Computed values

Task: estimate the GGA-PBE result for a 2D form of Ge2BiSb3Te8 (remark: doubtful).
Answer: ionization potential 4.57 eV